DFT results

[r2SCAN ΔSCF on r2SCAN+rVV10 geometries] hydroxylated α-Al2O3(0001), with 15.3 bridging OH per nm², C atom (in C4H10O2Sb; bonded to 3 H and C; one of 2 alike) of the adsorbed product of the step O-H* + Sb(OEt)3 → O-Sb(OEt)2* + EtOH, coverage 0.73 per nm² (remark: not checked against measurements; the product may have lower forms): initial-state part of the C 1s shift (relative to C bonded to 3 H and C in gaseous Sb(OEt)3) = -0.42 eV